Computed values

Formula & Space group & Theory & ρ_calc [g/cm3] & E_hull (compound itself excluded from the hull) [meV per atom] & Crystal binding energy relative to isolated atoms [eV/atom] \\
\hline
SbNOF6 & P1 & r2SCAN+rVV10 & 3.74 & -61 & 3.67 \\